Relaxed structures from a DFT study of the reaction NH3(g) + CH3* → NH2* + CH4(g) (exchange with a surface group; the molecule's H atom bonds to the surface group's C atom, and the rest of the molecule stays on the surface) at a surface B atom next to N on otherwise clean GaN(10-10)

They can include metastable forms and reference structures, such as a clean host or a free molecule. Learned potentials proposed many of the starting structures, and made any amorphous part.

A slab (BCGa47H23N49), relaxed in r2SCAN+rVV10 with the first 48 atoms held:
121
Lattice="12.7076 0 0 0 10.3482 0 0 0 25" pbc="T T F"
H 0 4.658 6
H 3.177 4.658 6
H 6.354 4.658 6
H 9.531 4.658 6
H 0 9.832 6
H 3.177 9.832 6
H 6.354 9.832 6
H 9.531 9.832 6
H 0 2.281 6.529
H 3.177 2.281 6.529
H 6.354 2.281 6.529
H 9.531 2.281 6.529
H 0 7.455 6.529
H 3.177 7.455 6.529
H 6.354 7.455 6.529
H 9.531 7.455 6.529
Ga 0 0 7.483
Ga 3.177 0 7.483
Ga 6.354 0 7.483
Ga 9.531 0 7.483
N 0 1.949 7.483
N 3.177 1.949 7.483
N 6.354 1.949 7.483
N 9.531 1.949 7.483
Ga 0 5.174 7.483
Ga 3.177 5.174 7.483
Ga 6.354 5.174 7.483
Ga 9.531 5.174 7.483
N 0 7.123 7.483
N 3.177 7.123 7.483
N 6.354 7.123 7.483
N 9.531 7.123 7.483
Ga 1.589 2.587 8.4
Ga 4.765 2.587 8.4
Ga 7.942 2.587 8.4
Ga 11.119 2.587 8.4
N 1.589 4.536 8.4
N 4.765 4.536 8.4
N 7.942 4.536 8.4
N 11.119 4.536 8.4
Ga 1.589 7.761 8.4
Ga 4.765 7.761 8.4
Ga 7.942 7.761 8.4
Ga 11.119 7.761 8.4
N 1.589 9.71 8.4
N 4.765 9.71 8.4
N 7.942 9.71 8.4
N 11.119 9.71 8.4
N 1.609 1.928 10.232
N 4.775 1.916 10.192
N 7.919 1.93 10.235
N 11.113 1.932 10.232
Ga 1.583 5.13 10.237
Ga 4.769 5.142 10.222
Ga 7.946 5.126 10.238
N 1.591 7.098 10.224
N 4.765 7.104 10.22
N 7.939 7.096 10.221
N 11.12 7.093 10.223
Ga 1.593 10.313 10.249
Ga 4.766 10.313 10.239
Ga 7.937 10.319 10.243
Ga 11.119 10.315 10.244
Ga 11.116 5.124 10.254
Ga 0.013 2.585 11.11
Ga 3.23 2.569 11.125
Ga 9.501 2.586 11.138
N 3.186 4.514 11.123
N 6.346 4.515 11.127
Ga 0 7.758 11.11
Ga 3.178 7.77 11.104
Ga 6.353 7.764 11.104
Ga 9.53 7.751 11.107
Ga 6.317 2.57 11.166
N 0.005 4.523 11.171
N 9.523 4.526 11.173
N 0 9.694 11.163
N 3.184 9.706 11.176
N 6.352 9.703 11.174
N 9.526 9.688 11.154
N 0.051 1.909 13.005
N 9.482 1.916 13.004
N 3.394 1.989 13.01
N 6.131 2.001 13.034
Ga 3.159 5.073 12.987
Ga 6.396 5.054 12.997
N 3.187 7.027 12.997
N 6.345 7.024 12.994
N 0.01 7.076 13.011
N 9.518 7.074 13.008
Ga 9.529 10.319 13.046
Ga 3.226 0.02 13.102
Ga 6.296 0.033 13.073
Ga 0.009 5.114 13.102
Ga 9.496 5.101 13.108
Ga 0.01 10.311 13.082
Ga 1.701 2.691 13.622
Ga 11.116 2.703 13.606
Ga 1.612 7.907 13.619
Ga 4.768 7.88 13.59
Ga 7.918 7.9 13.614
Ga 11.116 7.9 13.626
B 4.764 2.575 13.742
N 4.763 4.223 13.708
Ga 7.833 2.644 13.851
N 1.617 4.491 13.887
N 7.912 4.494 13.921
N 11.115 4.496 13.886
N 4.771 9.644 13.898
N 1.619 9.705 13.865
N 7.914 9.707 13.874
N 11.112 9.697 13.884
H 4.758 4.469 14.697
H 7.971 0.601 15.26
C 4.698 2.195 15.317
H 4.829 1.128 15.512
N 7.931 1.595 15.594
H 3.726 2.481 15.743
H 5.439 2.761 15.898
H 7.106 1.711 16.174
H 8.752 1.804 16.152

A slab (BCGa47H23N49), relaxed in r2SCAN+rVV10 with the first 48 atoms held:
121
Lattice="12.7076 0 0 0 10.3482 0 0 0 25" pbc="T T F"
H 0 4.658 6
H 3.177 4.658 6
H 6.354 4.658 6
H 9.531 4.658 6
H 0 9.832 6
H 3.177 9.832 6
H 6.354 9.832 6
H 9.531 9.832 6
H 0 2.281 6.529
H 3.177 2.281 6.529
H 6.354 2.281 6.529
H 9.531 2.281 6.529
H 0 7.455 6.529
H 3.177 7.455 6.529
H 6.354 7.455 6.529
H 9.531 7.455 6.529
Ga 0 0 7.483
Ga 3.177 0 7.483
Ga 6.354 0 7.483
Ga 9.531 0 7.483
N 0 1.949 7.483
N 3.177 1.949 7.483
N 6.354 1.949 7.483
N 9.531 1.949 7.483
Ga 0 5.174 7.483
Ga 3.177 5.174 7.483
Ga 6.354 5.174 7.483
Ga 9.531 5.174 7.483
N 0 7.123 7.483
N 3.177 7.123 7.483
N 6.354 7.123 7.483
N 9.531 7.123 7.483
Ga 1.589 2.587 8.4
Ga 4.765 2.587 8.4
Ga 7.942 2.587 8.4
Ga 11.119 2.587 8.4
N 1.589 4.536 8.4
N 4.765 4.536 8.4
N 7.942 4.536 8.4
N 11.119 4.536 8.4
Ga 1.589 7.761 8.4
Ga 4.765 7.761 8.4
Ga 7.942 7.761 8.4
Ga 11.119 7.761 8.4
N 1.589 9.71 8.4
N 4.765 9.71 8.4
N 7.942 9.71 8.4
N 11.119 9.71 8.4
N 1.607 1.927 10.234
N 4.766 1.911 10.188
N 7.924 1.928 10.233
N 11.119 1.93 10.235
Ga 1.584 5.136 10.236
Ga 4.765 5.148 10.219
Ga 7.946 5.137 10.236
N 1.597 7.102 10.223
N 4.765 7.105 10.218
N 7.934 7.101 10.224
N 11.119 7.094 10.222
Ga 4.766 10.303 10.241
Ga 11.119 10.309 10.248
Ga 11.118 5.128 10.255
Ga 1.596 10.309 10.251
Ga 7.935 10.309 10.25
Ga 0.017 2.586 11.117
Ga 3.226 2.567 11.13
Ga 6.305 2.567 11.129
Ga 9.514 2.586 11.117
N 3.185 4.511 11.121
N 6.346 4.511 11.121
Ga 0.002 7.757 11.104
Ga 3.191 7.77 11.126
Ga 6.34 7.769 11.126
Ga 9.528 7.757 11.105
N 0.007 4.524 11.175
N 9.523 4.524 11.175
N 0.001 9.694 11.162
N 3.183 9.706 11.174
N 6.349 9.705 11.175
N 9.529 9.694 11.162
N 0.049 1.913 13.013
N 9.482 1.913 13.014
N 3.399 1.988 13.016
N 6.132 1.989 13.016
Ga 3.152 5.083 12.978
Ga 6.379 5.083 12.979
N 3.188 7.03 12.987
N 6.343 7.03 12.989
N 0.007 7.075 13.005
N 9.522 7.075 13.007
Ga 3.249 0.003 13.101
Ga 6.283 0.004 13.102
Ga 0.015 5.117 13.105
Ga 9.516 5.117 13.107
Ga 0.014 10.311 13.082
Ga 9.517 10.312 13.083
Ga 1.709 2.689 13.631
Ga 7.822 2.689 13.631
Ga 11.12 2.708 13.63
Ga 1.614 7.91 13.594
Ga 7.916 7.911 13.595
Ga 11.119 7.905 13.621
B 4.765 2.578 13.737
N 4.766 4.228 13.7
Ga 4.766 7.812 13.771
N 1.623 4.492 13.904
N 7.908 4.492 13.904
N 11.119 4.502 13.894
N 4.766 9.628 13.911
N 1.624 9.705 13.864
N 7.907 9.706 13.864
N 11.119 9.699 13.881
H 4.769 4.449 14.694
C 4.765 2.19 15.302
H 4.769 1.11 15.466
H 3.883 2.604 15.813
H 5.646 2.605 15.813
N 4.747 7.105 15.753
H 3.937 6.537 15.988
H 5.581 6.59 16.024
H 4.709 7.96 16.302

A slab (BGa47H19N49), relaxed in r2SCAN+rVV10 with the first 48 atoms held:
116
Lattice="12.7076 0 0 0 10.3482 0 0 0 25" pbc="T T F"
H 0 4.658 6
H 3.177 4.658 6
H 6.354 4.658 6
H 9.531 4.658 6
H 0 9.832 6
H 3.177 9.832 6
H 6.354 9.832 6
H 9.531 9.832 6
H 0 2.281 6.529
H 3.177 2.281 6.529
H 6.354 2.281 6.529
H 9.531 2.281 6.529
H 0 7.455 6.529
H 3.177 7.455 6.529
H 6.354 7.455 6.529
H 9.531 7.455 6.529
Ga 0 0 7.483
Ga 3.177 0 7.483
Ga 6.354 0 7.483
Ga 9.531 0 7.483
N 0 1.949 7.483
N 3.177 1.949 7.483
N 6.354 1.949 7.483
N 9.531 1.949 7.483
Ga 0 5.174 7.483
Ga 3.177 5.174 7.483
Ga 6.354 5.174 7.483
Ga 9.531 5.174 7.483
N 0 7.123 7.483
N 3.177 7.123 7.483
N 6.354 7.123 7.483
N 9.531 7.123 7.483
Ga 1.589 2.587 8.4
Ga 4.765 2.587 8.4
Ga 7.942 2.587 8.4
Ga 11.119 2.587 8.4
N 1.589 4.536 8.4
N 4.765 4.536 8.4
N 7.942 4.536 8.4
N 11.119 4.536 8.4
Ga 1.589 7.761 8.4
Ga 4.765 7.761 8.4
Ga 7.942 7.761 8.4
Ga 11.119 7.761 8.4
N 1.589 9.71 8.4
N 4.765 9.71 8.4
N 7.942 9.71 8.4
N 11.119 9.71 8.4
N 1.603 1.922 10.233
N 4.758 1.916 10.189
N 7.931 1.924 10.236
N 11.128 1.934 10.234
Ga 1.576 5.132 10.239
Ga 4.758 5.149 10.219
Ga 7.952 5.136 10.238
N 1.593 7.099 10.224
N 4.767 7.104 10.221
N 7.937 7.1 10.227
N 11.117 7.093 10.223
Ga 4.759 10.306 10.238
Ga 7.943 10.302 10.249
Ga 11.127 10.316 10.248
Ga 11.124 5.124 10.255
Ga 1.59 10.306 10.254
Ga 3.185 2.574 11.123
Ga 6.319 2.579 11.069
Ga 9.533 2.586 11.12
N 3.187 4.511 11.121
N 6.341 4.513 11.133
Ga -0.001 7.76 11.116
Ga 3.178 7.768 11.112
Ga 6.349 7.767 11.109
Ga 9.534 7.757 11.115
Ga 0.033 2.582 11.169
N 0.004 4.523 11.165
N 9.521 4.524 11.172
N 0.001 9.694 11.162
N 3.187 9.705 11.177
N 6.346 9.705 11.172
N 9.532 9.694 11.159
N 0.062 1.924 13.02
N 9.474 1.908 13.013
N 3.468 1.993 13.003
N 6.106 1.98 13.025
Ga 3.109 5.045 12.992
Ga 6.378 5.08 13.003
N 3.201 7.006 12.995
N 6.335 7.023 13.01
N 0.006 7.066 13.004
N 9.517 7.075 13.015
Ga 3.235 0.024 13.109
Ga 0.029 5.095 13.104
Ga 9.528 5.114 13.106
Ga 0.018 10.336 13.091
Ga 6.295 10.335 13.093
Ga 9.528 10.308 13.079
B 4.761 2.613 13.306
Ga 7.842 2.697 13.625
Ga 11.142 2.69 13.64
Ga 1.612 7.883 13.614
Ga 4.753 7.88 13.616
Ga 7.921 7.907 13.628
Ga 11.128 7.897 13.634
N 4.768 4.112 13.676
N 1.629 9.681 13.832
N 7.909 9.71 13.849
N 1.611 4.502 13.898
N 7.909 4.49 13.895
N 11.118 4.489 13.88
N 4.767 9.646 13.918
N 11.123 9.692 13.874
Ga 1.685 2.648 14.061
H 4.729 4.179 14.696
N 1.989 1.875 15.709
H 1.782 0.884 15.75
H 1.518 2.341 16.475
